one Ru atom on unsupported 1T-PtSe2 monolayer with one missing Pt atom (adsorption minimum, atom coming from beneath the sheet) was studied in r2SCAN+rVV10, where its Bader charge of Ru equals 0.50 e, its Hirshfeld moment of Ru equals 0.58 μB, its net spin moment equals 0 μB and its shortest Ru-Se distance equals 2.40 Å.

Within optB88-vdW//rev-vdW-DF2, the reaction Mo(NH2)Cl2* → MoCl2* + NH2* on Mo/N-terminated β-Mo2N(001) (remark: this method puts whole depositions too far uphill) is found to have a reaction energy (each species adsorbed separately) of 0.16 eV.

Within RPBE-D3//r2SCAN+rVV10, iPrOH adsorbed on bare monoclinic HfO2(-111) (undissociated, 0.76 molecules/nm²) is found to have an adsorption energy (negative if bound) of -1.32 eV.

bond scission in adsorbed CH3O yielding HCHO* + H* on the Si/Ti-terminated (131) plane of the C54 polymorph of TiSi2 (Miller indices for a < b < c) was studied in RPBE//rev-vdW-DF2 (remark: not checked against measurements), where its reaction energy (each species adsorbed separately) equals 0.71 eV.

Within r2SCAN meta-GGA, the W_Al defect in fcc aluminum (remark: the same calculation in PBEsol missed its lab check) is found to have an isotropic principal value of the elastic dipole (positive if it expands the crystal) of -1.7 eV.

The reaction [CH3O3S]* + MoO2Cl2 → Cl* + [CH3O3S]MoO2Cl at a full inhibitor layer of methanesulfonic acid (bound by MeSO3H + OH* → CH3SO3* + H2O; 3.6 per nm²) on amorphous Al2O3 with 7.2 OH per nm² (1.11 nm² cell, gas at 10 Pa) was studied in transition-state theory on HSE06-D3(BJ)//r2SCAN+rVV10 (remark: not checked against measurements; from a constrained structure, not a true saddle; one patch of a glass that a learned potential made; the slab has a lower form; the true top may be higher; with estimated vibrations), where its Arrhenius activation energy of the reaction from the adsorbed state (400 °C) equals 1.21 eV, its log10 of the rate constant of the reaction from the adsorbed state in s⁻¹ (400 °C) equals 4.2 and its log10 of the reaction probability per collision (400 °C) equals -7.1.

Within HSE06 ΔSCF on r2SCAN+rVV10 geometries, a surface Zr atom (bonded to 6 O, and to O of the adsorbate; 1.3 Å below the adsorbate-free surface's top heavy atom; one of 2 alike) beside reacted acetic acid (split into C2H3O2 (on Zr) and H (on O)) on clean (-111) face of ZrO2 in the monoclinic phase (surface coverage 0.75 nm⁻²) (remark: its lab check passed, but had no case like this; its calibration, in a metal, may not carry over; other products may be lower; less sure for a transition metal in a compound) is found to have a core-level Zr 3d5/2 binding energy (from the vacuum level of the adsorbate-free surface, calibrated to one measured line) of 186.87 eV.

Within r2SCAN-D4//ωB97X-D3(BJ), the gas-phase ion-pair formation e⁻ + SiI(OMe)2 → SiI(OMe)⁻ + OCH3⁺ (rearranged) + e⁻ (remark: not checked against measurements) is found to have a thermochemical threshold energy at 0 K of 9.46 eV.

tetragonal Hf3Si2 [P4/mbm] (r2SCAN-relaxed structure) was studied in r2SCAN + SOC + Boltzmann transport with a constant mean free path (remark: the same calculation in r2SCAN missed its lab check; a component's sign depends on the scattering that is assumed), where its ordinary weak-field Hall coefficient at 295 K (negative if electron-like) (field along a) equals 0.974 ×10⁻¹⁰ m³/C, its ordinary weak-field Hall coefficient at 295 K (negative if electron-like) (field along c) equals 1.64 ×10⁻¹⁰ m³/C and its ordinary weak-field Hall coefficient at 295 K (negative if electron-like) (averaged over directions) equals 1.20 ×10⁻¹⁰ m³/C.

Within PBE0-D3(BJ)//ωB97X-D3(BJ), RhCl(CO)2 + N2H4 → Rh(NH2)2Cl(CO)2 (gas phase, oxidative addition) (remark: the same calculation in ωB97M-V missed its lab check on transition metals' reaction enthalpies) is found to have a reaction enthalpy at 298 K of -26.8 kJ/mol.

Within PBE0-D3(BJ)//ωB97X-D3(BJ), the CBr3⁺ + Cl + 2e⁻ channel in electron ionization of gaseous CClBr3 is found to have a thermochemical threshold energy at 0 K of 10.62 eV.

gaseous PbI4 (name: lead tetraiodide) was studied in binary-encounter-Bethe (BEB) theory on Hartree-Fock orbitals with an ωB97M-V threshold (remark: not checked against measurements; too low, as an outer core shell is left out), where its electron-impact ionization rate coefficient (Maxwellian electrons, kT = 2 eV) equals 1.6e-15 m³/s, its electron-impact ionization rate coefficient (Maxwellian electrons, kT = 3 eV) equals 1.1e-14 m³/s, its electron-impact ionization rate coefficient (Maxwellian electrons, kT = 5 eV) equals 6e-14 m³/s and its electron-impact ionization rate coefficient (Maxwellian electrons, kT = 10 eV) equals 2.4e-13 m³/s.

the gas-phase reaction Ru(acac)2(CO)2 → Ru(acac)2(CO) + CO (acac: acetylacetonate) was studied in rev-vdW-DF2//PBE0-D3(BJ) (remark: the same calculation in ωB97M-V missed its lab check), where its reaction enthalpy at 298 K equals 192.2 kJ/mol.

Within optB88-vdW//rev-vdW-DF2, the reaction Al(CH3)3* → Al(CH3)2* + CH3* on Rh(111) precovered with 6.0 Cl per nm² (1.01 nm² cell) (remark: the same calculation in rev-vdW-DF2 missed its lab check on clean surfaces' barriers; the layer rearranges into a higher form than its reference, and a lower one may exist) is found to have an activation barrier from the adsorbed reactant of 0.03 eV, an energy of the transition state relative to the gas-phase reactant of -1.55 eV and an energy of the transition state less that on the clean surface, both relative to the gas of 0.60 eV.

Within HISS, a near-interface C dangling bond (three C–Si back bonds) in model 3 of polar-face 4H-SiC/SiO2 after H addition (depth 0.9 Å in the 4H-SiC, SiO2 on C-face (000-1), interface 2) (remark: one site in one model; a lower structure may be missing; the same calculation in HSE06 missed its lab check) is found to have a passivation reaction energy (negative if exothermic) exchanging atoms with H2 molecules (Fermi level at mid-gap of 4H-SiC) of -2.21 eV.

Interstitial Zn in wurtzite BeO [P63mc] was studied in r2SCAN with HSE06 band edges (remark: a lower state may be missing; a further charge may be stable; the guest may have taken a host atom's site), where its highest stable charge equals 2 e.